Simulation summary

Compound, Symmetry, Functional, Cell volume per atom [A^3/atom]
CuTiZr, I4mm, r2SCAN+rVV10, 17